* bare, unpassivated (101) surface of the anatase polymorph of TiO₂, surface Ti atom (bonded to 5 O, and to N of the adsorbate; 0.5 Å below the adsorbate-free surface's top heavy atom) beside the adsorbed product of the step Hf(NMe2)4 → Hf(NMe2)3* + NMe2*, adsorbate coverage of 0.86 per nm²: r2SCAN+rVV10 (remark: the product may have lower forms) minimum bond distance r_min(Ti–O) 1.87 Å, Ti-O bond length (max) 2.14 Å, Ti–N(ads) bond length 1.95 Å